Computed values

tetragonal BiAgPd6 in P4/mmm, #123, neutral nitrogen in an interstitial position (N_i), relative to the pure elements, supercell of 32 atoms
functional: PET-OMat-S (machine-learned potential)
formation energy E_f: 2.16 eV

RuRhPtAl3 in Amm2
functional: DFT-PBEsol
remark: without LO-TO splitting
highest optical phonon frequency at Γ: 349 cm-1

monoclinic Pb2SeO4F2 in C2/c, #15, (1 1 0) surface plane, 8.7 Å thick
functional: TM
theoretical min. direct gap: 3.795 eV

C15 Rh2La, gold-on-rhodium substitution (Au_Rh), site fraction 1/16
functional: MACE-MPA-0 (machine-learned potential)
substitution energy E_sub: -0.06 eV

orthorhombic InSbTe3 in Pnma, #62, two-dimensional structure, 4-layer
functional: rVV10
theoretical min. direct gap: 0.606 eV

hexagonal Co2La in P6/mmm, #191, (11-20) surface plane, 9.7 Å thick
functional: DFT-r2SCAN
theoretical Eg: 0.00 eV

monoclinic CrSeI in P21/m, #11
functional: DFT (LDA)
remark: doubtful: it includes the strain energy of another functional's geometry
formation enthalpy: -0.56 eV/atom

hexagonal rubidium hexafluorogermanate (Rb2GeF6) in P63mc, #186, neutral native rubidium interstitial (Rb_i), 36-atom supercell
functional: DFT-PBEsol
theoretical largest spacing between adjacent energy levels near the Fermi level: 5.026 eV
theoretical highest occupied to lowest unoccupied eigenvalue gap: 0.000 eV

cubic InScFr2Cl6 in Fm-3m, #225, neutral native scandium interstitial (Sc_i), 30-atom supercell
functional: DFT-PBEsol
theoretical largest spacing between adjacent energy levels near the Fermi level: 1.649 eV
theoretical highest occupied to lowest unoccupied eigenvalue gap: 0.000 eV

tetragonal Ga2TiZr2 in P4/mbm, #127, (1 0 0) surface plane, 3.5 Å thick
functional: r2SCAN+SOC
theoretical Eg: 0.00 eV

tetragonal niobyl arsenate (NbAsO5) in P4/n, #85, (1 0 0) surface plane, 16.5 Å thick
functional: HSE12+SOC
ionization energy: 9.26 eV

trigonal Ti6CO2 in P-31m, #162, neutral oxygen vacancy (V_O), 27-atom supercell
functional: DFT-r2SCAN
mean radial displacement of the defect's first coordination shell (positive outward): 0.032 angstrom
max. displacement of host atoms: 0.041 angstrom

triclinic Hg2AgCu3Si2S8 in P1, #1
functional: DFT-r2SCAN
theoretical Eg: 0.73 eV

hexagonal Al3RhNb2 in P63/mmc, #194, (10-10) surface plane, 4.5 Å thick
functional: DFT-HSE06
remark: doubtful: it includes the strain energy of another functional's geometry
surface energy σ: 2.12 J/m^2

monoclinic NiTi4Zr3Si8 in Pm, #6, neutral silicon vacancy (V_Si) (site 4 of 8), relative to the pure elements, supercell of 32 atoms
functional: PET-OMat-S (machine-learned potential)
formation energy E_f: 2.29 eV

chalcopyrite cadmium tin diarsenide
functional: DFT-HSE06
theoretical highest occupied to lowest unoccupied eigenvalue gap: 0.185 eV

BeZn3Se4 in I-42m, (100) surface, 11.0 Å film
functional: WC
remark: doubtful: it includes the strain energy of another functional's geometry
surface energy σ: 1.24 J/m^2

trigonal Bi2Zn2Ca in P-3m1, #164, (11-20) surface plane, 9.1 Å thick
functional: PBEsol+D3(BJ)
ionization energy: 3.81 eV

rhombohedral BiCu2KCl6 in R-3, #148, neutral bismuth vacancy (V_Bi), relative to the pure elements, supercell of 40 atoms
functional: DFT-PBEsol
formation energy E_f: 1.89 eV

tetragonal HgP2 in P43212, #96, tellurium-on-phosphorus substitution (Te_P) (next to 2 P), site fraction 1/32
functional: DFT-r2SCAN
lattice constant a: 5.326 angstrom
cell parameter along the c axis: 19.82 angstrom
average distance from the dopant site to its 2 nearest neighbors: 2.550 angstrom
change in cell volume per atom: 1.706 %

orthorhombic Co2La2Mg in Immm, #71, (0 1 0) surface plane, 8.6 Å thick
functional: DFT-HSE06
theoretical Eg: 0.00 eV

VFePtPd in I-4m2, (100) surface, 5.6 Å film
functional: SevenNet-l3i5 (machine-learned potential)
surface energy σ: 1.75 J/m^2

orthorhombic Rb4CsBr5 in Immm, #71, (0 0 1) surface plane, 12.2 Å thick
functional: DFT (LDA)
ionization energy: 5.55 eV

rhombohedral GaInSTe in R3m, #160
functional: rVV10
mean atomic volume: 29.6 Å3/atom

cubic AlRu2Nb in Fm-3m, #225, antimony-on-ruthenium substitution (Sb_Ru), dopant: Sb, 6.25%
functional: DFT-PBEsol
N(E) within ~0.4 eV of EF: 0.449 states/eV per atom

tetragonal Sc2Y2Ge2N in I4/mmm, #139, (1 0 0) surface plane, 8.5 Å thick
functional: DFT-r2SCAN
N(E) within ~0.2 eV of EF: 0.504 states/eV per atom

cubic SnPd2Mn in Fm-3m, #225, lead-on-tin substitution (Pb_Sn), site fraction 1/8
functional: optPBE-vdW
N(E) within ~0.4 eV of EF: 0.502 states/eV per atom
spin polarization P close to the Fermi level: -22.86 %
total magnetization of the cell: 32.89 Bohr magnetons
maximum spin magnetic moment on a single atom: 3.874 Bohr magnetons

orthorhombic CrZrV2N4 in Pmmm, #47
functional: DFT-r2SCAN
net magnetization: 0.80 μB per atom

monoclinic Sb6STe8 in Cm, #8, two-dimensional structure, 2-layer
functional: MS0
remark: doubtful
electron affinity (EA): 4.62 eV

orthorhombic CdPb2S3 in Imm2, #44, (1 0 0) surface plane, 10.6 Å thick
functional: r2SCAN+rVV10
remark: doubtful: it includes the strain energy of another functional's geometry
surface energy σ: 0.63 J/m^2

trigonal Pt2RhRu5 in P3m1, #156
functional: PET-OMAD-S (machine-learned potential)
elastic modulus C44: 81.23 GPa
Poisson's ratio (Hill): 0.320
aggregate compressional wave velocity VP: 5.577 km/s
speed of sound (shear waves, polycrystal): 2.867 km/s
θD from the mean sound velocity: 399.0 K

NiAs-type CuSn in P63/mmc, #194, arsenic-on-copper substitution (As_Cu), dopant: As, 25%
functional: r2SCAN+D3(BJ)
N(E) within ~0.4 eV of EF: 0.382 states/eV per atom